First-principles data

Na2BiSbO6 (R3) was studied in MACE-MPA-0+D3(BJ) (machine-learned potential), where its shear modulus (Hill average) equals 36.29 GPa, its Young's modulus (Hill average) equals 94.11 GPa, its highest zone-centre vibration of the computed cell equals 601.5 cm⁻¹, its energy of mixing from NaSbO3 and NaBiO3 in the R-3 structure equals 4.432 meV/atom, its Poisson's ratio (Hill average) equals 0.297 and its longitudinal speed of sound in a polycrystal equals 4.671 km/s.

ScInGa2O6 (R3) was studied in MACE-MPA-0+D3(BJ) (machine-learned potential), where its shear modulus (Hill average) equals 73.95 GPa, its Young's modulus (Hill average) equals 193.6 GPa, its highest zone-centre vibration of the computed cell equals 631.2 cm⁻¹, its energy of mixing from ScGaO3 and InGaO3 in the R3c structure equals 9.645 meV/atom, its Poisson's ratio (Hill average) equals 0.309 and its longitudinal speed of sound in a polycrystal equals 6.691 km/s.

Within PBE, ordered CdTe0.5Se0.5 (P-4m2) is found to have a shear modulus (Hill average) of 14.36 GPa, a Young's modulus (Hill average) of 38.68 GPa, an energy of mixing from CdTe and CdSe in the F-43m structure of 13.55 meV/atom, a Poisson's ratio (Hill average) of 0.347, a longitudinal speed of sound in a polycrystal of 3.367 km/s and a transverse speed of sound in a polycrystal of 1.629 km/s.

Within MACE-MPA-0 (machine-learned potential), Pt3Zn2Ni (C2/m) is found to have a shear modulus (Hill average) of 66.17 GPa, a Young's modulus (Hill average) of 177.2 GPa, a highest zone-centre vibration of the computed cell of 192.4 cm⁻¹, an energy of mixing from PtZn and PtNi in the P4/mmm structure of 8.622 meV/atom, a Poisson's ratio (Hill average) of 0.339 and a longitudinal speed of sound in a polycrystal of 4.238 km/s.

ordered NaBr0.5Cl0.5 (P4/mmm) was studied in PBEsol+D3(BJ), where its shear modulus (Hill average) equals 16.76 GPa, its Young's modulus (Hill average) equals 42.43 GPa, its energy of mixing from NaCl and NaBr in the Fm-3m structure equals 12.59 meV/atom, its Poisson's ratio (Hill average) equals 0.266, its longitudinal speed of sound in a polycrystal equals 4.234 km/s and its transverse speed of sound in a polycrystal equals 2.391 km/s.

Within MACE-MPA-0 (machine-learned potential), CoCu (P4/mmm) is found to have a shear modulus (Hill average) of 69.83 GPa, a Young's modulus (Hill average) of 183.3 GPa, a Poisson's ratio (Hill average) of 0.312, a longitudinal speed of sound in a polycrystal of 5.368 km/s, a transverse speed of sound in a polycrystal of 2.805 km/s and an elastic Debye temperature of 414.4 K.

Within MACE-MPA-0 (machine-learned potential), Li4SiGeO6 (Cm) is found to have a shear modulus (Hill average) of 46.55 GPa, a Young's modulus (Hill average) of 115.7 GPa, a highest zone-centre vibration of the computed cell of 961.6 cm⁻¹, an energy of mixing from Li2GeO3 and Li2SiO3 in the Cmc21 structure of 1.032 meV/atom, a Poisson's ratio (Hill average) of 0.243 and a longitudinal speed of sound in a polycrystal of 6.865 km/s.

Within PET-OMAD-S (machine-learned potential), MgCd2Zn3S3Se3 (P31m) is found to have a shear modulus (Hill average) of 21.97 GPa, a Young's modulus (Hill average) of 58.65 GPa, a highest zone-centre vibration of the computed cell of 353.3 cm⁻¹ and an energy of mixing from MgZnSSe and CdZnSSe in the P3m1 structure of -1.424 meV/atom.

MgCdZn2O4 (Pm) was studied in PBEsol, where its shear modulus (Hill average) equals 32.92 GPa and its Young's modulus (Hill average) equals 90.86 GPa.

Within MACE-MPA-0 (machine-learned potential), Cd3SSeTe (Imm2) is found to have a shear modulus (Hill average) of 13.75 GPa, a Young's modulus (Hill average) of 37.08 GPa, a Poisson's ratio (Hill average) of 0.348, a longitudinal speed of sound in a polycrystal of 3.380 km/s, a transverse speed of sound in a polycrystal of 1.630 km/s and an elastic Debye temperature of 174.0 K.

Within r2SCAN, ordered Sn0.75Si0.25O2 (P2/m) is found to have a shear modulus (Hill average) of 110.9 GPa, a Young's modulus (Hill average) of 286.4 GPa, a Poisson's ratio (Hill average) of 0.291, a longitudinal speed of sound in a polycrystal of 7.633 km/s, a transverse speed of sound in a polycrystal of 4.142 km/s and an elastic Debye temperature of 619.3 K.

ZrMoN2 (P-6m2) was studied in PET-MAD-S 1.6 (machine-learned potential), where its shear modulus (Hill average) equals 144.7 GPa, its Young's modulus (Hill average) equals 362.8 GPa, its elastic constant C11 equals 435.1 GPa, its elastic constant C12 equals 179.0 GPa, its elastic constant C13 equals 121.0 GPa and its elastic constant C33 equals 499.5 GPa.

YScTa2O8 (P2) was studied in MACE-MPA-0 (machine-learned potential), where its shear modulus (Hill average) equals 53.10 GPa, its Young's modulus (Hill average) equals 141.9 GPa, its Poisson's ratio (Hill average) equals 0.337, its longitudinal speed of sound in a polycrystal equals 5.608 km/s, its transverse speed of sound in a polycrystal equals 2.784 km/s and its elastic Debye temperature equals 399.8 K.

Within PET-OMat-S (machine-learned potential), CaPbTe2 (R-3m) is found to have a shear modulus (Hill average) of 21.20 GPa, a Young's modulus (Hill average) of 53.38 GPa, an elastic constant C11 of 61.77 GPa, an elastic constant C12 of 19.00 GPa, an elastic constant C13 of 28.14 GPa and an elastic constant C33 of 58.44 GPa.

Within PET-MAD-S 1.6 (machine-learned potential), HfZrTi2W8 (P3m1) is found to have a shear modulus (Hill average) of 93.57 GPa, a Young's modulus (Hill average) of 242.0 GPa, an elastic constant C11 of 333.2 GPa, an elastic constant C12 of 123.0 GPa, an elastic constant C13 of 130.1 GPa and an elastic constant C33 of 320.6 GPa.

Within PBEsol, half-Heusler LiGaSi (remark: doubtful: differences from other cells or methods may come from unequal k-meshes, smearings or other settings) is found to have a shear modulus (Hill average) of 45.32 GPa, a Young's modulus (Hill average) of 110.1 GPa, an elastic constant C11 of 110.1 GPa, an elastic constant C12 of 41.53 GPa and an elastic constant C44 of 54.63 GPa.

WO3 (Pm-3m) was studied in PBEsol, where its shear modulus (Hill average) equals 131.8 GPa, its Young's modulus (Hill average) equals 335.8 GPa, its elastic constant C11 equals 650.1 GPa, its elastic constant C12 equals 45.97 GPa, its elastic constant C44 equals 69.86 GPa and its Poisson's ratio (Hill average) equals 0.274.

Ba4ScSbTa2O12 (P4/mmm) was studied in MACE-MPA-0 (machine-learned potential), where its shear modulus (Hill average) equals 70.48 GPa, its Young's modulus (Hill average) equals 176.7 GPa, its elastic constant C11 equals 226.4 GPa, its elastic constant C12 equals 83.62 GPa, its elastic constant C13 equals 64.45 GPa and its elastic constant C33 equals 200.3 GPa.

Within MACE-MPA-0 (machine-learned potential), TiIrO4 (Cmmm) is found to have a shear modulus (Hill average) of 71.39 GPa and a Young's modulus (Hill average) of 192.1 GPa.

Hf2AlRu3 (P-3m1) was studied in PET-OMAD-S (machine-learned potential), where its shear modulus (Hill average) equals 98.27 GPa, its Young's modulus (Hill average) equals 253.1 GPa, its highest zone-centre vibration of the computed cell equals 282.0 cm⁻¹, its energy of mixing from HfRu and AlRu in the Pm-3m structure equals -41.44 meV/atom, its Poisson's ratio (Hill average) equals 0.288 and its longitudinal speed of sound in a polycrystal equals 5.162 km/s.

Within PET-OMat-S (machine-learned potential), Nb2FeNiS2 (Pm) (remark: doubtful: it relaxed to a cell whose proportions differ from the given one's by over 8%) is found to have a shear modulus (Hill average) of 31.50 GPa, a Young's modulus (Hill average) of 87.33 GPa and a Poisson's ratio (Hill average) of 0.386.

Within SevenNet-0 (machine-learned potential), Cs2NiPd2Se4 (Fmmm) is found to have a shear modulus (Hill average) of 6.05 GPa, a Young's modulus (Hill average) of 16.04 GPa, a highest zone-centre vibration of the computed cell of 236.9 cm⁻¹, an energy of mixing from Cs2Ni3Se4 and Cs2Pd3Se4 in the Fmmm structure of -3.911 meV/atom, a Poisson's ratio (Hill average) of 0.325 and a longitudinal speed of sound in a polycrystal of 2.093 km/s.

Within MACE-MPA-0 (machine-learned potential), Pd4Si3Ge (Pm) is found to have a shear modulus (Hill average) of 55.12 GPa, a Young's modulus (Hill average) of 145.4 GPa, a highest zone-centre vibration of the computed cell of 313.1 cm⁻¹, an energy of mixing from PdSi and PdGe in the Pnma structure of 4.244 meV/atom, a Poisson's ratio (Hill average) of 0.319 and a longitudinal speed of sound in a polycrystal of 5.090 km/s.

Within EAM (force field), FePtNi (Imm2) is found to have a shear modulus (Hill average) of 48.58 GPa, a Young's modulus (Hill average) of 134.4 GPa, a Poisson's ratio (Hill average) of 0.384, a longitudinal speed of sound in a polycrystal of 4.232 km/s, a transverse speed of sound in a polycrystal of 1.839 km/s and an elastic Debye temperature of 270.6 K.